Simulation summary

Calculations on a C atom (in C6H5S; bonded to 2 C and S, and to W of the surface) of reacted PhSH (split into C6H5S (on W) and H (on W)) on pristine W(110) (areal coverage of 0.88 per square nanometer) with RPBE ΔSCF on r2SCAN+rVV10 geometries (remark: its lab check passed, but had no case like this; other products may be lower) yield an E_B(C 1s) (E_F = 0, calibrated to one experimental line) of 284.37 eV. With PBEsol ΔSCF on r2SCAN+rVV10 geometries, we obtain for a C atom (in C4H10AlO; bonded to 3 H and Al) of reacted AlMe2(OiPr) (split into C4H10AlO (on Mo) and CH3 (on Mo)) on pristine Mo(110) (areal coverage of 0.89 per square nanometer) (remark: its lab check passed, but had no case like this; other products may be lower; the hole is probably overscreened in this small cell; a charge-transfer final state, so the main line may lie higher) an E_B(C 1s) (E_F = 0, calibrated to one experimental line) of 283.85 eV. Calculations on a C atom (in C5HF6O2; bonded to H and 2 C) of reacted hexafluoroacetylacetone (enol) (split into C5HF6O2 (on Al) and H (on O)) on bare alpha-Al2O3 (0001) (areal coverage of 0.73 per square nanometer) with HSE06 ΔSCF on r2SCAN+rVV10 geometries (remark: its lab check passed, but had no case like this; other products may be lower; less sure, as electrons probably drifted into a level that the hole pulls down) yield an E_B(C 1s) (adsorbate-free surface E_vac = 0, calibrated to one experimental line) of 290.92 eV. With PBEsol ΔSCF on r2SCAN+rVV10 geometries, we obtain for a C atom (in a molecule with no bond to the surface; bonded to 2 C; one of 2 alike) of intact adsorbed 3-hexyne on α-cristobalite SiO2(101) with 4.9 single silanols per nm² (coverage 0.61 per nm²) (remark: its lab check passed, but had no case like this) an E_B(C 1s) (adsorbate-free surface E_vac = 0, calibrated to one experimental line) of 290.02 eV. Calculations on a C atom (bonded to 3 H and C) of intact adsorbed EtOH on fluorinated monoclinic HfO2(-111), with 18.3 F per nm² (coverage 0.76 per nm²) with PBEsol ΔSCF on r2SCAN+rVV10 geometries (remark: its lab check passed, but had no case like this; the surface is metastable, as it has a lower form; a bond of the surface opens) yield an E_B(C 1s) (adsorbate-free surface E_vac = 0, calibrated to one experimental line) of 291.02 eV. Calculations on a C atom (in C4H10Ga; bonded to 3 H and C; one of 2 alike) of reacted GaEt3 (split into C4H10Ga (on Si) and C2H5 (on Si)) on Si(100)-p(2×2) (clean, buckled dimers) (areal coverage of 0.85 per square nanometer) with PBEsol ΔSCF on r2SCAN+rVV10 geometries (remark: its lab check passed, but had no case like this; other products may be lower) yield an E_B(C 1s) (adsorbate-free surface E_vac = 0, calibrated to one experimental line) of 289.47 eV. With RPBE ΔSCF on r2SCAN+rVV10 geometries, we obtain for a C atom (bonded to H, N and C, and to Ru of the surface; one of 2 alike) of intact adsorbed pyridine on bare Ru(0001) (coverage 0.99 per nm²) (remark: its lab check passed, but had no case like this) an E_B(C 1s) (E_F = 0, calibrated to one experimental line) of 285.06 eV. Calculations on a C atom (bonded to 3 H and N; one of 2 alike) of gaseous (dimethylamino)trimethylsilane (SiMe3(NMe2)) (isolated molecule) with r2SCAN ΔSCF on r2SCAN+rVV10 geometries yield a C 1s XPS binding energy on the vacuum scale with single-line experimental calibration of 291.16 eV, a carbon 1s core-electron binding energy shift (ΔCEBE) from C bonded to 4 H in gaseous CH4 of 0.32 eV, an initial-state term of ΔE_B(C 1s) relative to C attached to 4 H in CH4 gas of 1.00 eV and a final-state relaxation contribution to the C 1s chemical shift from carbon bonded to 4 hydrogen atoms in the free CH4 molecule of -0.68 eV. Calculations on a C atom (bonded to 3 H and C; one of 3 alike) of intact adsorbed GaEt3 on amorphous InGaZnO4 surface at a coverage of 6.9 OH per nm² (areal coverage of 0.86 per square nanometer) with r2SCAN ΔSCF on r2SCAN+rVV10 geometries (remark: its lab check passed, but had no case like this; one small patch, and a learned potential made the glass; the surface is metastable, as it has a lower form) yield an E_B(C 1s) (adsorbate-free surface E_vac = 0, calibrated to one experimental line) of 289.22 eV. With RPBE ΔSCF on r2SCAN+rVV10 geometries, we obtain for a C atom (bonded to 3 H and P; one of 3 alike) of gaseous trimethylphosphine (PMe3) (isolated gas-phase molecule) a C 1s XPS binding energy on the vacuum scale with single-line experimental calibration of 290.25 eV and a carbon 1s core-electron binding energy shift (ΔCEBE) from C bonded to 4 H in gaseous CH4 of -0.59 eV. Calculations on a C atom (in C6H18HfN3; bonded to 3 H and N; one of 6 alike) of the adsorbed product of the step Hf(NMe2)4 → Hf(NMe2)3* + NMe2* on bare w-ZnO(10-10) (areal coverage of 0.75 per square nanometer) with PBEsol ΔSCF on r2SCAN+rVV10 geometries (remark: its lab check passed, but had no case like this; the product may have lower forms) yield an E_B(C 1s) (adsorbate-free surface E_vac = 0, calibrated to one experimental line) of 290.79 eV.